monoclinic Ag4PdSn (C2, monoclinic) by AM05 (remark: doubtful: it includes the strain energy of another functional's geometry) => mixing energy relative to Pd5Sn and Ag5Sn in the R32 structure -15.02 meV atom⁻¹